Simulation summary

orthorhombic MgSc2In [Pmmm], (110) surface, 5.2 Å thick / SG4 / work function: 3.70 eV
hexagonal Bi2Ge3O9 [P6_3/m], substitutional Si impurity at the Ge site, substituted fraction x = 1/6 / r2SCAN meta-GGA / length of lattice vector a: 6.973 Å / c: 9.836 Å / avg. dopant–NN distance (4 neighbors): 1.630 Å / per-atom volume change ΔV/V_0: -1.393 %
hexagonal Mg3RuPd2Sn3 [P-62m] / PET-MAD-S 1.6 (machine-learned potential) / lowest optical phonon frequency at Γ (imaginary shown as negative): 92.93 1/cm
rhombohedral Cs4BeAs2 [R-3m] / vdW-DF3-opt1 / average volume per atom: 40.8 Å3/atom